{"formula": "(22-45) boundary between twin-related grains of WC-type TaN", "xc": "LDA + Landauer transport", "remark": "the same calculation in r2SCAN missed its lab check on pure metals' clean boundaries; a lower structure may exist; sensitive to the cell, as the crystal has few channels; its magnetic state is unsure", "RA product [fΩ m²]": 59.3, "average reflection probability R [%]": 69.9, "Landauer–Büttiker conductance per unit area [×10¹⁵ S/m²]": 0.01180}
{"formula": "CsCl-type IrAl(110) / 4 atomic planes of rock-salt TiN(001) / CsCl-type IrAl(110) junction", "case": "bottom layer first, near-coincidence cell with 7, 10 and 7 surface unit cells, strain no more than 0.6%, twist angles between neighbouring crystals' close-packed directions θ_1 = 9°, θ_2 = 9°", "xc": "PBEsol + Landauer transport", "remark": "the same calculation in r2SCAN missed its lab check on sharp joins of pure metals; an idealized interface", "RA product [fΩ m²]": 11.3, "average reflection probability R [%]": 78.3, "Landauer–Büttiker conductance per unit area [×10¹⁵ S/m²]": 0.06936}
{"formula": "[001] symmetric tilt Σ13(510) boundary of fcc Ag", "xc": "PBEsol + Landauer transport", "remark": "the same calculation in r2SCAN missed its lab check", "RA product [fΩ m²]": 0.134, "average reflection probability R [%]": 10.4, "Landauer–Büttiker conductance per unit area [×10¹⁵ S/m²]": 0.7755}
{"formula": "the CsCl-type IrAl(110) / 7 atomic planes of N-terminated rock-salt TaN(111) / CsCl-type IrAl(110) junction", "case": "listed from the bottom up, matched at 8:12:8 surface cells, strained by up to 3.2%, each crystal's close-packed rows turned from the last one's by 7° then 7°", "xc": "PBEsol + Landauer transport", "remark": "the same calculation in r2SCAN missed its lab check on sharp joins of pure metals; an idealized interface; a form of nearly equal energy has another resistance; a layer is distorted or partly rebuilt; this functional has a lower form; tunneling, so only an order of magnitude", "RA product [fΩ m²]": 351, "average reflection probability R [%]": 99.1, "Landauer–Büttiker conductance per unit area [×10¹⁵ S/m²]": 0.002824}
{"formula": "Σ19 (331) twin boundary in B20 CoSi", "xc": "LDA + Landauer transport", "remark": "the same calculation in r2SCAN missed its lab check on pure metals' clean boundaries; sensitive to the cell, as the crystal has few channels; its magnetic state is unsure", "RA product [fΩ m²]": 23.4, "average reflection probability R [%]": 64.9, "Landauer–Büttiker conductance per unit area [×10¹⁵ S/m²]": 0.02771}
{"formula": "(21-34) TB in hcp-Hf", "xc": "PBEsol+SOC + Landauer transport", "remark": "the same calculation in r2SCAN missed its lab check", "RA product [fΩ m²]": 2.03, "average reflection probability R [%]": 52.4, "Landauer–Büttiker conductance per unit area [×10¹⁵ S/m²]": 0.2585}